- Au3 Pt1 [Pmm2, no. 25]: DFT-HSE06 near-Fermi-level density of states (DOS, window half-width ≈ 0.4 eV) 0.310 states/eV per atom
- C1 Ta1 Ti1 [R3m, no. 160]: DFT-HSE06 near-Fermi-level density of states (DOS, window half-width ≈ 0.4 eV) 0.440 states/eV per atom
- distrontium cuprate [Immm, no. 71], iridium atom occupying a strontium lattice site (Ir_Sr), 1 in every 10 substituted: DFT-PBEsol near-Fermi-level density of states (DOS, window half-width ≈ 0.4 eV) 0.303 states/eV per atom
- Ca1 Ir2 Sn2 [Cmme, no. 67], zirconium atom occupying a calcium lattice site (Zr_Ca), 1 in every 6 substituted: DFT-PBEsol near-Fermi-level density of states (DOS, window half-width ≈ 0.4 eV) 0.427 states/eV per atom
- ordered W0.5Mo0.5Rh [Pmm2, no. 25], neutral tungsten-site vacancy (V_W), 32 atoms per supercell: r2SCAN+rVV10+SOC near-Fermi-level density of states (DOS, window half-width ≈ 0.4 eV) 0.813 states/eV per atom
- MgIrZn [C2/m]: DFT-HSE06 near-Fermi-level density of states (DOS, window half-width ≈ 0.4 eV) 0.401 states/eV per atom
- Ca1 Cu1 O2 [P4/mmm, no. 123], nickel atom occupying a copper lattice site (Ni_Cu), 1 in every 8 substituted: DFT (LDA) (remark: doubtful) near-Fermi-level density of states (DOS, window half-width ≈ 0.4 eV) 0.384 states/eV per atom
- V4Pt5Pd [P4/mmm], Ir substituting for Pt (site 3 of 3), 10% Ir: DFT (LDA) near-Fermi-level density of states (DOS, window half-width ≈ 0.4 eV) 0.849 states/eV per atom
- Au2 Nb3 [I4/mmm, no. 139], lanthanum atom occupying a niobium lattice site (La_Nb) (next to 5 Au and 9 Nb), 1 in every 15 substituted: vdW-DF3-opt1 near-Fermi-level density of states (DOS, window half-width ≈ 0.4 eV) 0.714 states/eV per atom
- ordered W0.875Mo0.125 [P-4m2, no. 115], manganese atom occupying a tungsten lattice site (Mn_W) (site 3 of 3), Mn doping level: 7.14%: DFT-PBEsol near-Fermi-level density of states (DOS, window half-width ≈ 0.4 eV) 0.579 states/eV per atom, spin polarisation of the electronic states near the Fermi level 10.98 %, total spin magnetic moment of the cell 1.044 μB, maximum atom-resolved spin moment 1.214 μB
- Ga4 Ir1 Zn1 [I4/mcm, no. 140], neutral gallium-on-iridium antisite defect (Ga_Ir), 24 atoms per supercell: DFT-PBEsol near-Fermi-level density of states (DOS, window half-width ≈ 0.4 eV) 0.348 states/eV per atom
- Y2Cr3Al [R-3m]: DFT-PBEsol near-Fermi-level density of states (DOS, window half-width ≈ 0.4 eV) 1.367 states/eV per atom
- Ba4 In2 O1 [P2_1/m, no. 11]: HISS near-Fermi-level density of states (DOS, window half-width ≈ 0.4 eV) 0.603 states/eV per atom
- C5 Si4 W1 [P3m1, no. 156]: DFT (LDA) near-Fermi-level density of states (DOS, window half-width ≈ 0.4 eV) 0.204 states/eV per atom
- A15 Nb3Si [Pm-3n, no. 223], antimony atom occupying a silicon lattice site (Sb_Si), 1 in every 8 substituted: SG4 near-Fermi-level density of states (DOS, window half-width ≈ 0.4 eV) 1.051 states/eV per atom
- Al3 Cu1 Ru2 [P4/nmm, no. 129], neutral carbon interstitial defect (C_i), 24 atoms per supercell: DFT-PBEsol near-Fermi-level density of states (DOS, window half-width ≈ 0.4 eV) 0.385 states/eV per atom
- Cu5 Mg1 [P6/mmm, no. 191]: TM near-Fermi-level density of states (DOS, window half-width ≈ 0.4 eV) 0.340 states/eV per atom
- C7 Ge1 Si8 [Pmm2, no. 25], boron atom occupying a carbon lattice site (B_C) (site 2 of 5), 1 in every 14 substituted: DFT-PBEsol near-Fermi-level density of states (DOS, window half-width ≈ 0.4 eV) 0.034 states/eV per atom
- Ru3Ir2Cu2Al3 [P-1], neutral Al vacancy (8-fold site), 30-atom cell: DFT-HSE06 near-Fermi-level density of states (DOS, window half-width ≈ 0.4 eV) 0.654 states/eV per atom
- Ga1 Hf6 In1 N1 [P3m1, no. 156]: WC near-Fermi-level density of states (DOS, window half-width ≈ 0.4 eV) 0.844 states/eV per atom
- Cu1 Mo9 Ni1 Pt1 [P4mm, no. 99], tungsten atom occupying a molybdenum lattice site (W_Mo) (next to 8 Mo and 4 Ni), 1 in every 36 substituted: r2SCAN+SOC near-Fermi-level density of states (DOS, window half-width ≈ 0.4 eV) 0.737 states/eV per atom
- Au4 Mg6 Sr1 [P-6m2, no. 187], neutral magnesium-site vacancy (V_Mg) (12-fold site), 33 atoms per supercell: DFT-HSE06 near-Fermi-level density of states (DOS, window half-width ≈ 0.4 eV) 0.358 states/eV per atom
- hafnium tritelluride [P2_1/m, no. 11]: DFT-r2SCAN near-Fermi-level density of states (DOS, window half-width ≈ 0.4 eV) 0.296 states/eV per atom
- LaAgCuZn3 [P-6m2], neutral He interstitial, 36-atom cell: r2SCAN+SOC near-Fermi-level density of states (DOS, window half-width ≈ 0.4 eV) 0.424 states/eV per atom